First-principles data

nickel trialuminide [#62], cementite-type structure, axes c < a < b, in shear on (010) along [100], other stresses relaxed
functional: r2SCAN
lowest q = 0 optic-mode frequency at shear strain γ = 21% (negative for an unstable mode): 2.40 THz

titanium aluminide [#123], L10 structure, in tension along [110], other stresses relaxed
functional: r2SCAN
remark: past the first instability in r2SCAN
min. phonon freq. (7.5% tensile strain, small-supercell q-points, excl. Γ acoustic modes, imaginary if < 0): -0.44 THz
min. phonon freq. (10% tensile strain, small-supercell q-points, excl. Γ acoustic modes, imaginary if < 0): -2.30 THz
min. phonon freq. (12.5% tensile strain, small-supercell q-points, excl. Γ acoustic modes, imaginary if < 0): -3.10 THz

InAs [F-43m], under a constant hydrostatic tension of 2 GPa, in shear on (111) along [11-2], other stresses relaxed, stress and strain counted from the hydrostatic state
functional: r2SCAN
minimum phonon frequency over q-points commensurate with a small supercell at a shear strain of 35% (excluding acoustic modes at Γ, imaginary given as negative): 1.08 THz

ZrC [Fm-3m], in shear on (110) along [1-10], other stresses relaxed
functional: r2SCAN
minimum phonon frequency over q-points commensurate with a small supercell at a shear strain of 7% (excluding acoustic modes at Γ, imaginary given as negative): 4.08 THz
minimum phonon frequency over q-points commensurate with a small supercell at a shear strain of 10.5% (excluding acoustic modes at Γ, imaginary given as negative): 0.80 THz

iron [#229], in tension along [110], other stresses relaxed
functional: PBEsol
remark: past the first instability in PBEsol
min. phonon freq. (15% tensile strain, small-supercell q-points, excl. Γ acoustic modes, imaginary if < 0): 3.21 THz
min. phonon freq. (17.5% tensile strain, small-supercell q-points, excl. Γ acoustic modes, imaginary if < 0): 2.86 THz
min. phonon freq. (27.5% tensile strain, small-supercell q-points, excl. Γ acoustic modes, imaginary if < 0): -1.29 THz

scandium trialuminide [#221], L12 structure, in shear on (001) along [100], other stresses relaxed
functional: r2SCAN
remark: past the first instability in r2SCAN
minimum phonon frequency over q-points commensurate with a small supercell at a shear strain of 24.5% (excluding acoustic modes at Γ, imaginary given as negative): -0.92 THz
minimum phonon frequency over q-points commensurate with a small supercell at a shear strain of 28% (excluding acoustic modes at Γ, imaginary given as negative): -1.91 THz

cobalt [#225], in shear on (111) along [-1-12], other stresses relaxed
functional: PBEsol
minimum phonon frequency over q-points commensurate with a small supercell at a shear strain of 14% (excluding acoustic modes at Γ, imaginary given as negative): 1.24 THz

zirconium oxide [#137], tetragonal structure, in tension along [110], other stresses relaxed
functional: r2SCAN
min. phonon freq. (2.5% tensile strain, small-supercell q-points, excl. Γ acoustic modes, imaginary if < 0): 2.24 THz

CoSn [P6/mmm], CoSn-type structure, in shear on (0001) along [-12-10], other stresses relaxed
functional: r2SCAN
remark: run without spin, though a magnetic state lies lower at the highest stress
minimum phonon frequency over q-points commensurate with a small supercell at a shear strain of 21% (excluding acoustic modes at Γ, imaginary given as negative): 0.79 THz

tantalum monocarbide [#225], in shear on (111) along [11-2], other stresses relaxed
functional: r2SCAN
minimum phonon frequency over q-points commensurate with a small supercell at a shear strain of 10.5% (excluding acoustic modes at Γ, imaginary given as negative): 0.22 THz

titanium mononitride [#225], in uniaxial strain normal to (111), lateral lattice held
functional: r2SCAN
remark: past the first instability in r2SCAN
min. phonon freq. (12% tensile strain, small-supercell q-points, excl. Γ acoustic modes, imaginary if < 0): -0.77 THz